{"compound": "La2YLuO6", "space_group": "P3m1", "system": "(11-20) surface, 7.6 Å film", "method": "GGA-PBE", "E_surf [J m-2]": 0.93}
{"compound": "MnCo", "space_group": "Pm-3m", "system": "(110) face, thickness t = 9.9 Å", "method": "LDA", "remark": "doubtful: it includes the strain energy of another functional's geometry", "E_surf [J m-2]": 2.92}
{"compound": "TiO2", "space_group": "Pnma", "system": "(010) face, thickness t = 5.6 Å", "method": "Buckingham (force field)", "E_surf [J m-2]": 0.71, "observed": "TiO2 (rutile, P42/mnm): mean surface energy = 2.2 J/m² (calorimetry)"}
{"compound": "NaMgF3", "space_group": "Pnma", "system": "(100) face, thickness t = 5.5 Å", "method": "GGA-PBE", "remark": "doubtful: it includes the strain energy of another functional's geometry", "E_surf [J m-2]": 0.68}
{"compound": "tetragonal scheelite BiVO4", "space_group": "I4_1/a", "system": "(001) face, thickness t = 8.7 Å", "method": "GGA-PBE", "remark": "doubtful: it includes the strain energy of another functional's geometry", "E_surf [J m-2]": 0.38}
{"compound": "ThCr2Si2-type BaPd2As2", "system": "(100) face, thickness t = 8.9 Å", "method": "GGA-PBEsol", "E_surf [J m-2]": 0.76}
{"compound": "α-Ti", "space_group": "P6_3/mmc", "system": "(11-20) face, thickness t = 5.8 Å", "method": "GGA-PBE", "remark": "doubtful: it includes the strain energy of another functional's geometry", "E_surf [J m-2]": 1.88, "observed": "Ti (P63/mmc): mean surface energy = 1.7 J/m²"}
{"compound": "LiGaO2", "space_group": "P4_12_12", "system": "(001) face, thickness t = 6.4 Å", "method": "LDA", "remark": "doubtful: it includes the strain energy of another functional's geometry", "E_surf [J m-2]": 1.80}
{"compound": "BAlN2", "space_group": "Pmn21", "system": "(100) surface, 7.1 Å film", "method": "GGA-PBE", "remark": "doubtful: it includes the strain energy of another functional's geometry", "E_surf [J m-2]": 0.85}
{"compound": "ordered AlP0.5As0.5", "space_group": "R-3m", "system": "(11-20) face, thickness t = 5.5 Å", "method": "GGA-PBE", "E_surf [J m-2]": 0.95}
{"compound": "AuCuSb2", "space_group": "P-3m1", "system": "(10-10) face, thickness t = 11.1 Å", "method": "r²SCAN", "remark": "doubtful: it includes the strain energy of another functional's geometry", "E_surf [J m-2]": 0.33}
{"compound": "YMnAl", "space_group": "P4/nmm", "system": "(100) surface, 10.5 Å film", "method": "LDA", "remark": "doubtful: it includes the strain energy of another functional's geometry", "E_surf [J m-2]": 1.68}
{"compound": "MgZn2O3", "space_group": "Imm2", "system": "(010) surface, 4.9 Å film", "method": "r²SCAN", "E_surf [J m-2]": 1.20}
{"compound": "vacancy-ordered double perovskite Cs2PtBr6", "space_group": "Fm-3m", "system": "(110) surface, 3.9 Å film", "method": "GGA-PBE", "E_surf [J m-2]": 0.10}
{"compound": "WTiO4", "space_group": "I-4m2", "system": "(100) face, thickness t = 5.9 Å", "method": "GGA-PBEsol", "E_surf [J m-2]": 1.49}
{"compound": "AgCu2Sn", "space_group": "P-6m2", "system": "(11-20) face, thickness t = 4.1 Å", "method": "rev-vdW-DF2", "remark": "doubtful: it includes the strain energy of another functional's geometry", "E_surf [J m-2]": 0.95}
{"compound": "ordered Zr0.5Ti0.5O2", "space_group": "P2_1/m", "system": "(010) face, thickness t = 3.8 Å", "method": "SevenNet-0 (machine-learned potential)", "E_surf [J m-2]": 0.43}
{"compound": "ZrGeSi", "space_group": "Fdd2", "system": "(010) surface, 6.8 Å film", "method": "GGA-PBEsol", "remark": "doubtful: it includes the strain energy of another functional's geometry", "E_surf [J m-2]": 1.82}
{"compound": "CaMgH4", "space_group": "P2_1/m", "system": "(100) face, thickness t = 17.3 Å", "method": "PBE+D4", "remark": "doubtful: it includes the strain energy of another functional's geometry", "E_surf [J m-2]": 0.77}
{"compound": "LiCrRu2", "space_group": "Fm-3m", "system": "(110) face, thickness t = 10.3 Å", "method": "GGA-PBEsol", "remark": "doubtful: it includes the strain energy of another functional's geometry", "E_surf [J m-2]": 2.46}
{"compound": "Sc2AlN3", "space_group": "Immm", "system": "(001) face, thickness t = 4.6 Å", "method": "SevenNet-l3i5 (machine-learned potential)", "E_surf [J m-2]": 2.37}
{"compound": "Ta2Mo2AsP3", "space_group": "Cm", "system": "(010) surface, 5.0 Å film", "method": "PET-OMat-S (machine-learned potential)", "E_surf [J m-2]": 2.28}
{"compound": "BiPd", "space_group": "P6_3/mmc", "system": "(11-20) face, thickness t = 10.7 Å", "method": "GGA-PBEsol", "E_surf [J m-2]": 0.85}
{"compound": "Cd2Zn3S5", "space_group": "R3m", "system": "(11-20) surface, 7.8 Å film", "method": "PBEsol+D3(BJ)", "E_surf [J m-2]": 0.71}